Calculated properties

InGaZnO₄ with an amorphous structure, O atom (bonded to 1 In, 1 Ga and 1 Zn; 3.69 Å from the defect) at an O vacancy (charge 0; the missing O was bonded to 1 In and 2 Ga; nearest metals Ga at 1.9 Å, In at 2.2 Å, Ga at 3.0 Å, In at 3.0 Å and Zn at 3.5 Å) | DFT-r2SCAN (remark: such values missed their lab check; a learned potential made the glass; includes a lasting rearrangement of the glass) | nuclear quadrupole coupling constant C_Q of ¹⁷O 4.00 MHz | quadrupolar asymmetry parameter η_Q 0.67